At the RPBE level, diffusion of the Rh vacancy along the Σ5 (310)[001] symmetric tilt grain boundary in CsCl-type RhAl (remark: not checked against measurements) shows a ΔE_seg (reference: same defect in bulk RhAl, negative = segregation favored) of -0.15 eV.